Simulation summary

| crystal | symmetry | method | result |
|---|---|---|---|
| monoclinic YTi2O5F | P21/m | r2SCAN meta-GGA | volume 12.4 Å³ per atom |
| MgHg3 | Pm-3m | linear response in PBEsol | electron-phonon coupling λ 0.90 |